Within MACE-MPA-0 (machine-learned potential), Ba3SrMn2O6 in C2 is found to have a lowest zone-centre optic mode frequency (negative when imaginary) of -33.42 cm⁻¹.
SrLa2SnO6 in R-3 (lattice fixed to that of CaLa2SnO6) was studied in DSH, where its computed direct gap E_g,dir equals 7.498 eV.
CrAu2 in I4/mmm (+1.2% uniaxial strain along [001]) was studied in DFT-PBEsol, where its unit-cell parameter a equals 3.378 Å, its c-axis lattice parameter equals 8.538 Å, its density equals 15.21 g/cm³, its average nearest-neighbor distance ⟨d_NN⟩ equals 2.765 Å, its shortest Au–neighbor distance in the first coordination shell equals 2.765 Å and its first-shell Au bond distance (max.) equals 2.876 Å.
Within PET-OMat-S (machine-learned potential), NbPtCo2 in Amm2 is found to have an arithmetic mean of the Voigt and Reuss shear moduli of 109.8 GPa, a VRH Young's modulus of 282.8 GPa, a ν_H of 0.287, a longitudinal sound velocity v_l (polycrystalline) of 5.432 km/s, a transverse wave speed c_T in a polycrystalline solid of 2.968 km/s and a Debye temperature from elastic constants of 413.7 K.
Within PET-OMAD-S+D3(BJ) (machine-learned potential), Li2AlBSe4 in I-4 is found to have a mean atomic volume of 19.4 A^3/atom.
MnB2 in R-3m was studied in DFT-r2SCAN, where its density equals 5.643 g/cm³, its average nearest-neighbor distance ⟨d_NN⟩ equals 1.854 Å, its unit-cell parameter a equals 2.930 Å, its c-axis lattice parameter equals 18.18 Å and its Mn-site bond length averaged over the 10 nearest neighbours equals 2.146 Å. Measurements on MnB2 (P6/mmm) find a density of 5.3 g/cm³.
Within DFT-r2SCAN, Ru2NiAl2 in I4mm (uniaxially strained by -1.2% along [001]) is found to have a unit-cell parameter a of 2.969 Å, a c-axis lattice parameter of 14.47 Å, a density of 8.198 g/cm³, an average nearest-neighbor distance ⟨d_NN⟩ of 2.533 Å, a shortest Ni–neighbor distance in the first coordination shell of 2.500 Å and a first-shell Ni bond distance (max.) of 2.975 Å.
LuPd2Sb in Fm-3m was studied in DFT-r2SCAN, where its formation enthalpy equals -0.88 eV/atom.
Au5Sn4Bi in P3m1 was studied in BEEF-vdW, where its mean density of states in a window of roughly ±0.2 eV centred on E_F equals 0.376 states/eV per atom.
BaRu2Ga5 in Immm was studied in DFT-PBEsol, where its computed E_g equals 0.00 eV.
Sc2FeZn4Ge2 in I4/mmm was studied in MACE-MPA-0 (machine-learned potential), where its lowest zone-centre optic mode frequency (negative when imaginary) equals 70.57 cm⁻¹.
InScSe2 in C2/m was studied in DFT-HSE06, where its mean density of states in a window of roughly ±0.4 eV centred on E_F equals 0.045 states/eV per atom.
Within DFT-r2SCAN, Rh3Cu2Ag2 in Amm2 is found to have a formation enthalpy of 0.14 eV/atom.
Co7Ag in Fmm2 (+1% biaxial strain in the (001) plane) was studied in EAM (force field), where its strain energy equals 1.735 meV/atom and its avg. in-plane stress (+ = tension) equals 2.307 GPa.
YLuAu6 in Pmm2 (uniaxially strained by +1.5% along [001]) was studied in r2SCAN-L, where its mean density of states in a window of roughly ±0.2 eV centred on E_F equals 0.323 states/eV per atom.
Within DFT-r2SCAN, MgV2O5 in Cmcm (uniaxially strained by +2.4% along [001]) is found to have a mean atomic volume of 12.7 A^3/atom.
Within DFT-PBEsol, NaFe2Sb2 in I4/mmm (+1.6% [100] uniaxial strain, lateral dimensions fixed) is found to have a magnetic moment per atom of 0.81 Bohr magnetons per atom.
MgCrF5 in C2/c (uudd state) was studied in DFT (LDA), where its maximum local spin moment equals 2.662 Bohr magnetons and its magnetic energy difference ΔE vs. the FM-start calculation equals 1.861 meV per Cr atom.
Within HISS, Ca2V3O8 in C2/m (biaxially strained by +0.75% in the (001) plane) is found to have a maximum local spin moment of 0.852 Bohr magnetons.
NiPt2PdSi4 in Pm was studied in SevenNet-l3i5 (machine-learned potential), where its formation enthalpy equals -0.61 eV/atom.
Within DFT-r2SCAN, Hf4PtGa in I422 is found to have a mean atomic volume of 19.5 A^3/atom.
Within PET-OMat-S (machine-learned potential), ScRh2PtB in P4/mmm is found to have a mean atomic volume of 14.3 A^3/atom.
Within rev-vdW-DF2, NbWS2Se2 in Pm is found to have a mean atomic volume of 19.9 A^3/atom.
Within DFT-PBEsol, MnCoPd2Ni2 in P2/m (uniaxially strained by -1.5% along [010]) is found to have a unit-cell parameter a of 4.429 Å, a lattice parameter b of 2.611 Å, a c-axis lattice parameter of 6.340 Å, a density of 10.07 g/cm³, an average nearest-neighbor distance ⟨d_NN⟩ of 2.523 Å and a shortest Ni–neighbor distance in the first coordination shell of 2.498 Å.
zinc-blende BeS in F-43m (biaxially strained by +2% in the (001) plane) was studied in RS-DDH, where its computed direct gap E_g,dir equals 6.989 eV.
Within PET-OMat-S (machine-learned potential), Nb4VRh5 in P4/mmm (biaxially strained by +1.5% in the (001) plane) is found to have a mean atomic volume of 15.8 A^3/atom.
Pt3Se in Cmcm (P = 12 GPa) was studied in PET-OMAD-S (machine-learned potential), where its mean atomic volume equals 15.2 A^3/atom.
V3NiGe2Si2 in Pmm2 was studied in MACE-MPA-0 (machine-learned potential), where its lowest zone-centre optic mode frequency (negative when imaginary) equals 72.99 cm⁻¹.
YIn5AlN7 in R3m (biaxially strained by +1% in the (0001) plane) was studied in evGW0@r2SCAN, where its computed direct gap E_g,dir equals 1.254 eV.
C12H11Cl3CoN6 in P-1 (P = 3 GPa) was studied in r2SCAN+D3(BJ), where its volumetric change equals -13.57 %.
SrTaH7 in P21/m (P = 3 GPa) was studied in HSEsol, where its computed E_g equals 2.20 eV.
Ag2CdS2 in P21/c was studied in r2SCANh, where its computed direct gap E_g,dir equals 1.184 eV.